GaTe [P6_3/mmc, no. 194], constrained to the GaSe lattice by PBE+D3(BJ) → N(E) within ~0.2 eV of E_F 0.045 states/eV per atom, polycrystalline shear modulus in the Voigt-Reuss-Hill approximation 32.86 GPa, Young's modulus (Voigt–Reuss–Hill average) 85.34 GPa, stiffness matrix element C11 122.5 GPa, stiffness matrix element C12 51.53 GPa, stiffness matrix element C13 40.17 GPa
ZrTaCN [P4/mmm, no. 123] by TPSS → N(E) within ~0.2 eV of E_F 0.328 states/eV per atom, Fermi-surface average of v_F 8.749 10⁵ m/s
bcc La by r²SCAN → N(E) within ~0.2 eV of E_F 2.738 states/eV per atom, Fermi-surface average of v_F 2.953 10⁵ m/s
VAl [P-6m2], +1.5% biaxial strain in the (0001) plane by WC → N(E) within ~0.2 eV of E_F 0.716 states/eV per atom, Fermi-surface average of v_F 3.607 10⁵ m/s